Simulation summary

We ran PBEsol+DMFT on the (001) face of TiCuSb (#139) (film 20.1 angstroms in thickness) and found that its largest persistent d-electron local moment in the paramagnet is 0.436 μB, its largest instantaneous d-electron local moment is 1.715 μB and its quasiparticle mass enhancement is 1.298. When magnesium-site tin (next to 4 Mg and 4 Zr) in Mg$_2$ZrRh (#216) (1 out of 16) is calculated with r²SCAN+SOC, the electronic DOS in a window of about ±0.4 eV centered on the Fermi energy is 0.726 states/eV per atom.